Calculated properties

Task: estimate the r2SCAN+U result for BaSrCaFeO6 (F-43m).
Answer: optical reflectivity R at 450 nm 36 %, optical reflectivity R at 550 nm 24 %, optical reflectivity R at 633 nm 18 % and optical reflectivity R at 650 nm 17 %

Q: What does r²SCAN give for orthorhombic TaNiZn (Pmma)?
A: The optical reflectivity R at 450 nm is 55 %, the optical reflectivity R at 550 nm is 55 %, the optical reflectivity R at 633 nm is 57 % and the optical reflectivity R at 650 nm is 57 %.

Task: estimate the r2SCAN+U result for rhombohedral CaCr4O8 (R-3m).
Answer: optical reflectivity R at 450 nm 13 %, optical reflectivity R at 550 nm 9 %, optical reflectivity R at 633 nm 10 % and optical reflectivity R at 650 nm 10 %

Q: What does r²SCAN give for monoclinic LiEuAsS3 (P21/c)?
A: The optical reflectivity R at 450 nm is 26 %, the optical reflectivity R at 550 nm is 21 %, the optical reflectivity R at 633 nm is 20 % and the optical reflectivity R at 650 nm is 20 %.